Calculated properties

LAK on r2SCAN geometries gives a Ga atom (bonded to 4 O; 3.56 Å from the defect) at an O vacancy (charge 0; the missing O was bonded to 1 In and 2 Ga; nearest metals Ga at 1.3 Å, Ga at 1.8 Å, In at 2.4 Å, Ga at 3.3 Å and Ga at 3.6 Å) in amorphous InGaO_x (In/Ga = 1/5) (remark: such values missed their lab check; a learned potential made the glass) a ⁷¹Ga quadrupole coupling C_Q (eQV_zz/h) of -22.8 MHz.
binary-encounter-Bethe (BEB) theory on Hartree-Fock orbitals with an ωB97M-V threshold predicts that gaseous BH3(OMe2) (name: (dimethyl ether)trihydridoboron) (remark: this method missed its lab check) has a peak electron-impact TICS of 10.1 Å².
RPBE//r2SCAN+rVV10 predicts that the etch step (*Ge)(*Si)(*SiF)GeF + HF(g) → (*Si)(*SiF)GeF2 + *GeH (HF breaking the Ge-Ge back bond) on Si0.5Ge0.5(100)-(2×1), with one F on each dimer atom (at the Ge that starts bonded to F at 1.75, Si at 2.40, Si at 2.47 and Ge at 2.43 Å, whose 2.43 Å bond breaks, 1.22 nm² cell) (remark: not checked against measurements; one random arrangement of the alloy) has a reactant adsorption energy (negative if bound) of -0.13 eV and an E(product) − E(separated reactants) of 0.70 eV.
LDA on r2SCAN+rVV10 geometries predicts that a shorted capacitor of wurtzite ZnO (0001) between CoAl(110) electrodes (8 cation planes thick, CsCl-type CoAl strained to fit the film, single domain) (remark: the same calculation in r2SCAN+rVV10 missed its lab check; an interface reacted; carriers spilled into the film in r2SCAN+rVV10, so barriers and fields reflect a pinned band edge, not the interface; includes any change in the interface's bonding) has an electron barrier with polarization pointing away from the electrode minus that with it pointing toward the electrode of -0.95 eV.
HSE06 on r2SCAN geometries predicts that a Ga atom (bonded to 4 O; to 5 O without the defect; 2.84 Å from the defect) at interstitial H (charge -1; as a hydroxyl; nearest metals Ga at 2.4 Å, In at 2.6 Å, Ga at 2.7 Å, Ga at 2.8 Å and Ga at 3.1 Å) in amorphous In-Ga oxide (In:Ga = 1:2) (remark: such values missed their lab check; a learned potential made the glass; metals trap two of the electrons, and in HSE06 such forms are almost never as stable as charge +1; includes a lasting rearrangement of the glass) has a ⁷¹Ga quadrupole coupling C_Q (eQV_zz/h) of 23.5 MHz.
r2SCAN ΔSCF on r2SCAN+rVV10 geometries gives a Fe atom (in C8H17FeN2; bonded to 2 N, and to 2 O of the surface) of the adsorbed product of the step O-H* + Fe(iPr-amd)2 → O-Fe(iPr-amd)* + HiPr-amd (iPr-amd = N,N'-diisopropylacetamidinato) on (101)-oriented α-cristobalite SiO$_{2}$ with a single-silanol surface concentration of 4.9 × 10¹⁴ cm⁻² (adsorbed at an areal density of 0.61/nm²) (remark: not checked against measurements; the product may have lower forms; less sure, as electrons probably drifted into a level that the hole pulls down; about the mean of a spin-split line; functionals disagree widely; less sure for a transition metal in a compound) a Fe 2p3/2 chemical shift referenced to the iron atom bonded to 5 C in the free Fe(CO)$_{5}$ molecule of -1.71 eV and a Fe 2p3/2 BE shift due to final-state effects, referenced to Fe with 5 bonded C neighbors in Fe(CO)$_{5}$ vapor of 0.20 eV.
HSE06 on r2SCAN geometries gives an O atom (bonded to 1 In and 3 Zn; 3.02 Å from the defect) at an O vacancy holding one H (charge -1; as H on metal; the missing O was bonded to 2 In and 2 Zn; nearest metals Zn at 2.0 Å, In at 2.0 Å, Zn at 2.2 Å, In at 2.4 Å and Zn at 3.1 Å) in amorphous In-Ga-Zn-O (In:Ga:Zn = 5:1:6) (remark: such values missed their lab check; a learned potential made the glass; it may ionize in a larger cell; metals trap two of the electrons, and in HSE06 such forms are almost never as stable as charge +1) a ¹⁷O QCC (C_Q) of -1.99 MHz.
rev-vdW-DF2 predicts that the band of the symmetric Mo-Si stretch of SiH bonded to four Mo (one mode per cell) at the reacting site after the step SiH2Cl* → SiH2* + Cl* (earlier: SiH2Cl2 dissociates at its bond to Cl) on bare molybdenum (110) substrate (computational cell 1.1 nm² in area) (remark: the product may have lower forms) has a mean internuclear distance r of the bonds taking part in the stretch of 2.614 angstrom.
DFT (r2SCAN) gives In at the Ru(0001)/O-terminated α-quartz SiO$_{2}$(0001) coincidence interface (substituting on the most open Ru site, one solute atom per 0.82 nm², matched at 13:4 surface cells, rotated by 13.9°, SiO$_{2}$ strained by -0.9% and -0.9%) (remark: not checked against measurements; an idealized interface, with no sites tried inside the SiO2) an energy change on moving the solute from a substitutional site in bulk Ru to the segregation site of -1.82 eV.
DD-PBE0 on HSE06 geometries gives the complex formed by a substitutional lutetium impurity at the hafnium site and a substitutional tantalum impurity at the hafnium site in baddeleyite-type HfO$_{2}$ (charge -1, spin 1/2, about C1 symmetry, nucleus: Ta with 7 O at 2.00 to 2.24 Å, part of the defect and with the most spin) a ∫(ρ↑ − ρ↓) dV over the atom's Voronoi cell of 0.673 electrons.
PBE0-D3(BJ)/SMD//B3LYP-D4 gives acid hydrolysis of the V–O bond in the V$_{2}$O$_{5}$ cluster model VO(OH)$_{2}$-OVO(OH)$_{2}$ by aqueous H$_{3}$O⁺ (3 extra explicit H2O, [etchant] = 1 M, hydrolysis pathway) (remark: this method missed its lab check; the metal has fewer neighbors than in many solids, so may react far more easily than its film; the metal may hold too few waters; ωB97M-V's barriers on metals are below measured ones; forms with a further bridge, which can be much lower, were left out) a log10 of the Eyring rate constant per bond (s⁻¹) at 25 °C and 1 M etchant of -0.7.
LAK on r2SCAN geometries gives ZnSe (F-43m) with a substitutional arsenic concentration of 1.4×10²¹ cm⁻³ (6.25% of the selenium sublattice) (neutral dopants on a regular lattice, r2SCAN cell of the dopant-free crystal, SOC off) (remark: not checked against measurements) an E$_{V}$ − E$_{F}$ (undoped host with the same number of holes in jellium) of 0.219 eV.
hybrid DFT (HSE06) predicts that the complex formed by a substitutional zirconium impurity at the aluminum site and a hydrogen interstitial in alpha-Al$_{2}$O$_{3}$ (charge -2, spin 1, about C3 symmetry, nucleus: Al with 6 O at 1.83 to 2.02 Å, 3.44 Å from the atom with the most spin, mean of 3 alike) (remark: the isotropic part lacks core polarization) has a smallest-magnitude principal component of A(²⁷Al) of 5.06 MHz, an intermediate-magnitude principal component of A(²⁷Al) of 5.38 MHz and a largest-magnitude principal component of A(²⁷Al) of 6.76 MHz.
HISS gives a substitutional germanium impurity at the zinc site in sphalerite ZnTe (N↑ − N↓ equivalent to 1 μB at q = +1 and 0 μB at q = 0) (remark: such values missed their lab check) an E$_{em}$^vert (e⁻ capture, initial q = +1) of 1.33 eV, a vertical defect-to-conduction-band transition energy, initial charge 0 of 1.91 eV, a classical (Franck-Condon) emission energy for radiative hole capture at charge 0 of 0.72 eV and an E$_{opt}$ (vertical), hole photoionization to the valence band from charge +1 of 1.30 eV.
harmonic transition-state theory on optB88-vdW//rev-vdW-DF2 predicts that the surface reaction CH$_{3}$CH$_{2}$OH_ads → CH$_{3}$CH$_{2}$O_ads + H_ads on Rh(111) with 3.0 × 10¹⁴ cm⁻² of preadsorbed CH$_{2}$CHCH$_{2}$ (slab area 1.01 × 10⁻¹⁴ cm² per cell) (remark: the same calculation in rev-vdW-DF2 missed its lab check on clean surfaces' barriers) has a log10 k$_{fwd}$ (s⁻¹) at 200 °C of 6.3, a log10 k$_{fwd}$ (s⁻¹) at 300 °C of 7.3, a log10 k$_{fwd}$ (s⁻¹) at 400 °C of 8.0 and a log10 of the reverse rate constant in s⁻¹ at 300 °C, per site at unit coverages of 6.6.
DFT (r2SCAN) gives an O atom (bonded to 3 Ga; 2.80 Å from the defect) at an O vacancy holding two H (charge 0; as two H on metals; the missing O was bonded to 3 Ga; nearest metals Ga at 1.8 Å, Ga at 2.1 Å, Ga at 2.2 Å, Ga at 3.1 Å and Zn at 3.4 Å) in amorphous Ga-Zn oxide (Ga:Zn = 5:1) (remark: such values missed their lab check; a learned potential made the glass) a ¹⁷O QCC (C_Q) of 4.68 MHz and an EFG tensor asymmetry of 0.69.